Simulation summary

magnesium aluminate spinel, -0.75% uniaxial deformation along [111] / PBEsol (remark: doubtful: the k-mesh, or the interpolation on it, may be too coarse) / strong-absorption edge at α = 10 × 10⁴ cm⁻¹: 5.796 eV
C10H14O4Pt (P-1), (001) plane strained biaxially by +0.5% / HSE06 / electron effective mass: 2.62 m0
PbMg4SSe4 (R3m) / PBEsol / formation energy: -1.1 eV/atom
Ru3CoAgAl4 (Fmm2), ε_biax = +3.6% in the (001) plane, all other strains zero / HSE06 / degree of spin polarisation around EF: -19.21 % / highest spin magnetic moment among all atomic sites: 2.409 Bohr magnetons
MgCd3Te4 (P21/m) / revTPSS (remark: doubtful: it includes the strain energy of another functional's geometry) / formation energy: -0.4 eV/atom
Ba4Au2SbP (P2/m), in the Ba4Au2AsP lattice / PBEsol (remark: doubtful: the gap is so narrow that the bands may be crossed or inverted) / theoretical direct band gap: 0.133 eV
FeCo2Rh (I-4m2) / PBEsol+DMFT / largest screened d-shell local moment in the paramagnetic phase: 1.792 Bohr magnetons / maximum equal-time d-shell moment: 2.402 Bohr magnetons / m*/m_band: 2.704
calcite-type gallium borate, in the IrBO3 lattice / MGGAC / strong-absorption edge at α = 10 × 10⁴ cm⁻¹: 6.566 eV / reflectance R at λ = 589 nm: 8.380 % / index of refraction at 589 nm: 1.815 / absorption index k at 589 nm: 0.000 / index of refraction at 193 nm: 2.207 / absorption index k at 193 nm: 0.116
CaZr4N5 (I4/m) / PBEsol / density of states within about 0.2 eV of the Fermi energy: 0.257 states/eV per atom
Mn8Sn (I4/mmm) / PBEsol / C33: 347.6 GPa / C44: 167.7 GPa / Poisson's ratio from the Hill-averaged bulk and shear moduli: 0.302 / longitudinal wave speed cL in a polycrystal: 6.665 km/s / polycrystalline transverse sound velocity: 3.547 km/s / θD^el: 523.8 K
CrNi3Al2 (Cmmm) / SevenNet-0 (machine-learned potential) / min. optical phonon freq. at Γ (imag. as negative): -80.67 cm-1
tantalum disulfide (R3m), external pressure of 6 GPa / HSE06+D3(BJ) / theoretical bandgap energy: 0.0 eV